Within r²SCAN, a Te dopant on an As site in luzonite-type Ga₀.₇₅Al₀.₂₅As (chemically ordered alloy) is found to have a tellurium Bader net charge at a total defect charge of +1 of -0.79 e.